a-HfO2 (6.7 OH/nm²), surface Hf atom (bonded to 6 O, and to O of the adsorbate; 3.2 Å below the adsorbate-free surface's top heavy atom) beside intact adsorbed iPrOH, surface coverage 0.84 nm⁻² / r²SCAN ΔSCF on r²SCAN+rVV10 geometries (remark: its lab check passed, but had no case like this; one small patch, and a learned potential made the glass; its calibration, in a metal, may not carry over; less sure for a transition metal in a compound) / BE(Hf 4f7/2) relative to E_vac of the surface prior to adsorption (single-line experimental calibration): 20.80 eV